DFT results

CeCl8Pb2 in C2/m / HSE06 hybrid DFT / calculated band gap 2.46 eV
RbFeO2 in Pbca / HSE06 hybrid DFT / calculated band gap 4.76 eV
neodymium oxyselenide in P-3m1 / HSE06 hybrid DFT (remark: 4f levels left out) / calculated band gap 3.13 eV
Br6HgRb2Se in I4/mmm / HSE06 hybrid DFT / calculated band gap 1.78 eV
Au2Cu6Ge in P2/m / r2SCAN meta-GGA / calculated band gap 0.00 eV
NaCa2TiCl8 in P2/m / HSE06 hybrid DFT / calculated band gap 2.88 eV
Ba4MnO12Ta3 in Im-3m / HSE06 hybrid DFT / calculated band gap 0.00 eV
MgO4ScV in C2/m / r2SCAN+U / calculated band gap 1.53 eV